When the Fd-3m Si(110)/F-43m BeTe(110) heterointerface is calculated with r²SCAN+rVV10 with dielectric-dependent hybrid r²SCAN band edges (remark: this method missed its lab check), the conduction offset (film less substrate) is -1.19 eV. We ran hybrid DFT (HSE06) on the I-42d CuGaSe2(110)/Fd-3m Ge(110) heterointerface (remark: this method missed its lab check) and found that its conduction offset (film less substrate) is -0.18 eV.